DFT results

Q: What does r2SCAN+rVV10 give for a surface Rh atom (bonded to 9 Rh, and to Al of the adsorbate; level with the adsorbate-free surface's top heavy atom) beside intact adsorbed AlCl3 on adsorbate-free Rh(111) (adsorbed at a surface density of 1.01 × 10¹⁴ per cm²) (remark: at best metastable, as a reacted form is lower)?
A: The minimum Rh–Rh bond length is 2.64 Å, the d_max(Rh–Rh) is 2.75 Å and the surface–adsorbate Rh–Al bond length is 2.44 Å.